First-principles data

PBEsol run on self-diffusion in the iridium crystal lattice (remark: the same calculation in r2SCAN missed its lab check) finished: E_f(V_Ir) = 1.91 eV, Ir self-interstitial formation energy = 9.79 eV
PBEsol run on Ir self-diffusion along the coincidence interface of Ir(111) with N-terminated TiN(111), 16:13 coincidence cell, rotation angle 13.9°, TiN strained by 0.8% and 0.8% (remark: the same calculation in r2SCAN missed its lab check; an idealized interface) finished: E_f(V_Ir) = 0.94 eV, Ir self-interstitial formation energy = -0.25 eV